Simulation summary

We ran r²SCAN on La3 Ni1 Pt2 Rh6 (R-3m, no. 166) and found that its CIE 1976 lightness is 82, its redness (a*) is 1, its CIE 1976 b* coordinate is 4 and its metric chroma C*ab is 4.